Simulation summary

Compound, Symmetry, Case, Theory, Result
ordered Cd0.25Zn0.5Hg0.25Se, "I-4, #82", -, r2SCAN, formation energy -0.67 eV atom⁻¹
C24H12Cl4N4O2S8, "P-1, #2", P = 1 GPa, r2SCAN+D4, D(E) averaged from about 0.4 eV below to about 0.4 eV above E_F 0.074 states/eV per atom